First-principles data

Within SCAN, Cu2GeS2SeTeZn in Cm (remark: doubtful: it includes the strain energy of another functional's geometry) is found to have a mixing energy relative to Cu2ZnGeS3Te and Cu2ZnGeSe3Te in the Cm structure of 9.100 meV/atom.